{"compound": "tetragonal Ru2TaGe (100)", "space_group": "#139", "system": "6.2 Å film", "method": "HSE06 hybrid DFT", "electronic density of states near the Fermi level (within about 0.2 eV) [states/eV per atom]": 0.675}
{"compound": "tetragonal TaCrC2 (110)", "space_group": "#123", "system": "4.3 Å film", "method": "DFT (PBEsol)", "electronic density of states near the Fermi level (within about 0.2 eV) [states/eV per atom]": 0.675}
{"compound": "hexagonal Ga6YCa2 (10-10)", "space_group": "#191", "system": "12.7 Å film", "method": "DFT (PBEsol)", "remark": "doubtful", "electronic density of states near the Fermi level (within about 0.2 eV) [states/eV per atom]": 0.489}
{"compound": "TiNb2Si6", "space_group": "C222", "method": "HSE06 hybrid DFT", "electronic density of states near the Fermi level (within about 0.2 eV) [states/eV per atom]": 0.203}
{"compound": "GaPdMg", "system": "slab cut parallel to the (10-10) plane, about 8 Å thick (on the ordered crystal's own axes)", "method": "HISS", "electronic density of states near the Fermi level (within about 0.2 eV) [states/eV per atom]": 0.281}
{"compound": "hexagonal Ga3Ni2RhZr3 (10-10)", "space_group": "#189", "system": "17.9 Å film", "method": "r2SCAN+rVV10", "electronic density of states near the Fermi level (within about 0.2 eV) [states/eV per atom]": 0.624}
{"compound": "monoclinic Al4Ni4CoTi", "space_group": "#8", "method": "mBEEF", "electronic density of states near the Fermi level (within about 0.2 eV) [states/eV per atom]": 0.452}
{"compound": "orthorhombic SnLa (001)", "space_group": "#63", "system": "6.6 Å film", "method": "r2SCAN meta-GGA", "electronic density of states near the Fermi level (within about 0.2 eV) [states/eV per atom]": 1.169}